Calculated properties

optB88-vdW run on hexagonal Y3Rh3In2 [P63/mcm], neutral missing yttrium atom (VY), 32-site supercell finished: mean density of states in a window of roughly ±0.4 eV centred on EF = 0.657 states/eV per atom
SevenNet-l3i5 (machine-learned potential) run on MgLu2TiO6 [P21/c], (010) surface, 8.3 Å film finished: γ_surf = 1.26 J m-2
r²SCAN+D4 run on hexagonal Cu2Si [P-62m], neutral missing silicon atom (VSi) (site 1 of 2), 27-site supercell finished: mean density of states in a window of roughly ±0.4 eV centred on EF = 0.245 states/eV per atom
DFT-LDA run on cubic Co7Ni [Fm-3m] finished: heat of formation = 0.02 eV per atom
HISS run on YScCSe [R3m], (11-20) surface, 7.1 Å film (remark: doubtful: it includes the strain energy of another functional's geometry) finished: γ_surf = 1.33 J m-2
DFT (PBEsol) run on rhombohedral HfNb4MoN6 [R3], oxygen substitutional on nitrogen (ON) (site 1 of 2), 1 in every 24 substituted finished: substitution energy = -0.76 eV
hybrid DFT (HSE06) run on (10-10) trigonal MgCd2S3 surface [P-3m1], 13.1 Å thick finished: average nearest-neighbour interatomic distance = 2.515 Å, z_max − z_min of the slab's atomic positions = 12.52 Å, separation of the closest pair of atoms = 2.398 Å
hybrid DFT (HSE06) run on AgCu3In [P-1], neutral Cu-on-In antisite, 30-atom cell finished: mean density of states in a window of roughly ±0.4 eV centred on EF = 0.236 states/eV per atom
DFT (r2SCAN) run on (11-20) rhombohedral IrCu3 surface [R-3m], 3.9 Å thick (remark: doubtful) finished: mean density of states in a window of roughly ±0.2 eV centred on EF = 0.765 states/eV per atom
DFT (PBEsol) run on (10-10) hexagonal Mn6Ge2P surface [P-62m], 5.5 Å thick finished: WF = 4.61 eV
GFN1-xTB (tight binding) run on hexagonal ordered NbS0.5Se1.5 [P-6m2], antimony substitutional on niobium (SbNb) (site 1 of 3), 1 in every 12 substituted (remark: doubtful: it relaxed to a cell whose proportions differ from the given one's by over 8%) finished: mean density of states in a window of roughly ±0.4 eV centred on EF = 1.013 states/eV per atom
hybrid DFT (HSE06) run on (010) monoclinic RbK2SnSb3 surface [Cm], 4.3 Å thick finished: theoretical band-gap energy = 0.62 eV